Compound; Case; Theory; Al–Cl bond distance in the adsorbate [Å]
Al(acac)Cl adsorbed on Al-terminated Ni2Al3(10-11); acac: acetylacetonate; rev-vdW-DF2; 2.13